Calculated properties

DFT (PBEsol) gives Y2PdTe (R-3m) a volume of 26.0 Å³/atom.
GFN1-xTB (tight binding) predicts that Zr$_3$SSe$_5$ (P3m1) (remark: doubtful: it relaxed to a cell whose proportions differ from the given one's by over 8%) has a volume of 23.9 Å³/atom.
r2SCAN meta-GGA predicts that CoRu$_3$Pd$_4$Si$_4$ (I$\bar{4}$2m) has a volume of 14.1 Å³/atom.
DFT (PBEsol) gives AgCu$_2$SbTe$_4$ (I$\bar{4}$2m) a volume of 28.7 Å³/atom.